Calculated properties

Σ7(123) grain boundary in Mo with C at interstitial site 3 | PET-MAD (a learned potential) | segregation energy per defect -1.37 eV | boundary energy 0.562 J/m² | excess volume 0.397 Å